First-principles data

compound & functional & remark & Ea along the proposed path (from the adsorbed reactant) [eV] \\
\hline
splitting of MoO(CH2CHCH2)* into co-products MoO* and CH2CHCH2* on the (110) face of molybdenum & r2SCAN+rVV10//rev-vdW-DF2 & the same calculation in rev-vdW-DF2 missed its lab check; no saddle, as the path falls straight to the products & 1.26 \\